Calculated properties

Mo2S2SeTe (Pm), sheet, 1 layer by HSE06+D3(BJ) (remark: doubtful) -> conduction band minimum below the vacuum level 3.62 eV
Ir$_2$Ca$_3$Si$_4$ (No. 12), point defect Ta$_{\mathrm{Ca}}$ (8-fold site), 1 in every 9 substituted by HSE06 hybrid DFT -> density of states within about 0.4 eV of the Fermi energy 0.316 states/eV per atom
Zn$_3$BeTe$_4$ (No. 121), (100) facet, thickness t = 11.9 Å by HSE06 hybrid DFT -> surface formation energy 0.84 J/m^2
AlZn$_3$Cu$_4$Ca$_2$ (No. 115), point defect V$_{\mathrm{Zn}}^{0}$ (5-fold site), 30-atom simulation cell, with respect to the elemental phases by PET-OMat-S (machine-learned potential) -> ΔE$_f$ 0.79 eV
Zn$_5$MgO$_6$ (No. 12) by HSEsol -> calculated width of the largest electronic gap close to E$_F$ 3.044 eV, calculated energy gap between occupied and unoccupied states 3.044 eV
In$_6$Rh$_4$La (No. 121), (001) facet, thickness t = 14.9 Å by r2SCAN+SOC -> WF 4.15 eV
In$_2$MgSr$_2$ (No. 127), (100) facet, thickness t = 11.9 Å by HSE06 hybrid DFT -> density of states within about 0.2 eV of the Fermi energy 0.520 states/eV per atom
YZrB4 (P6/mmm), (11-20) surface, 4.8 Å film by HSE06 hybrid DFT -> calculated band gap 0.00 eV
Ba6PdAg5 (Cmmm), (100) surface, 8.4 Å film by r2SCAN+D3(BJ)-ATM -> surface formation energy 0.56 J/m^2
InPtMg$_2$Sr (No. 107) by HSE06 hybrid DFT -> density of states within about 0.4 eV of the Fermi energy 0.456 states/eV per atom
TaTi$_2$Sb (No. 131), point defect Sb$_{\mathrm{Ta}}^{0}$, 32-atom simulation cell, with respect to the elemental phases by DFT (PBEsol) -> ΔE$_f$ 0.20 eV
La2Ni3Ge (P-6m2), (11-20) surface, 4.1 Å film by r2SCAN meta-GGA -> density of states within about 0.2 eV of the Fermi energy 0.831 states/eV per atom